{"formula": "cubic OsCrBa2O6", "sg": "Fm-3m", "case": "temperature: 300", "xc": "Boltzmann equation in r2SCAN", "remark": "without scattering by spins", "directionally averaged lattice contribution to the thermal conductivity at 300 K (DFT, r2SCAN) [W m-1 K-1]": 10.2, "lowest principal lattice thermal conductivity at 300 K from the phonon Boltzmann equation with r2SCAN force constants [W m-1 K-1]": 10.24, "ratio of maximum to minimum directional lattice thermal conductivity at 300 K from the Boltzmann transport equation with the r2SCAN functional": 1.00}
{"formula": "tetragonal SnAl2ZnN4(102)", "sg": "I-42m", "xc": "r2SCAN", "ionization potential (IP) [eV]": 5.1}
{"formula": "trigonal NiCo3Fe8", "sg": "P-3m1", "xc": "r2SCAN", "bulk modulus B_0 [GPa]": 192}
{"formula": "hexagonal Pt3La7", "sg": "P63mc", "xc": "r2SCAN", "elastic shear modulus [GPa]": 14, "elastic modulus [GPa]": 39}